First-principles data

Within r²SCAN, the (001) facet of Cu2Se3Si (No. 9) (outermost layer half a plane of Se, subsurface 2 Se and, on the other side, outermost layer half a plane of Se, subsurface 2 Cu) is found to have an average surface energy of 0.54 J/m2 and an average of the principal surface stresses (mean of both faces, tension positive) of 0.0 N/m.